Formula & Symmetry & Method & Maximum phonon frequency [cm^-1] & Centroid of the phonon DOS [cm^-1] & Debye temperature from the first moment of the phonon density of states [K] & Largest gap in the vibrational density of states (VDOS) [cm^-1] & Zero-point energy (ZPE) [meV/atom] & Specific heat at constant volume at 298 K [J g⁻¹ K⁻¹] \\
\hline
Bi$_{2}$TmO$_{4}$I & P4/mmm & r2SCAN meta-GGA & 578 & 247 & 473 & 0 & 45.9 & 0.221 \\